Simulation summary

trigonal Hf2Zr2S7Se [P3m1], -1% uniaxial strain along [0001] by mTASK -> electron effective mass 0.71 electron masses
Cs2PdH6 [Fm-3m] by PET-MAD-S 1.6 (machine-learned potential) -> longitudinal speed of sound in a polycrystal 2.206 km/s, transverse speed of sound in a polycrystal 1.029 km/s, elastic Debye temperature 126.9 K